Computed values

Formula; Symmetry; Functional; Density [g/cm³]; Cohesive energy [eV/atom]; States at Fermi level [per eV per atom]
ScPd2; I4/mmm; r2SCAN; 8.55; 4.88; 0.587